DFT results

According to r2SCAN with semicore states, a Ga atom (bonded to 5 O at 1.83 to 2.28 Å) in amorphous In-Ga-Zn-O (In:Ga:Zn = 1:2:1) (pristine, quenched model 7) (remark: such values missed their lab check; a learned potential made the glass) has a gallium-71 quadrupolar coupling C_Q of 17.1 MHz.
According to r²SCAN, B migration along the Σ5 (210)[001] symmetric tilt grain boundary in fcc Cu (remark: this method missed its lab check) has a solute segregation energy from the preferred site in bulk copper (negative for binding) of -1.61 eV.
At the r²SCAN level, an extra Li atom in amorphous GeS2 (charge +1, mean over cells' lowest sites) (remark: a learned potential made the glass; the guest binds to a flaw of the glass in some cells) shows a Bader charge on the Li atom of 0.91 e and a total magnetic moment of 0.0 μ_B.
At the RPBE//rev-vdW-DF2 level, silicon adatom on the (100) surface of rhodium (remark: the same calculation in rev-vdW-DF2 missed its lab check) shows a formation energy with SiH4(g) and H2(g) as reference states of -1.85 eV.